Computed values

[HSE06 on r2SCAN geometries] amorphous In-Ga-Zn-O (In:Ga:Zn = 4:1:1), O atom (bonded to 2 In and 1 Ga; 2.50 Å from the defect) at an O vacancy holding one H (charge -1; as H on metal; the missing O was bonded to 3 In and 1 Ga; nearest metals In at 1.6 Å, In at 1.7 Å, In at 2.5 Å, In at 3.3 Å and In at 3.4 Å) (remark: such values missed their lab check; a learned potential made the glass; it may ionize in a larger cell; metals trap two of the electrons, and in HSE06 such forms are almost never as stable as charge +1): quadrupole coupling C_Q of ¹⁷O = 6.21 MHz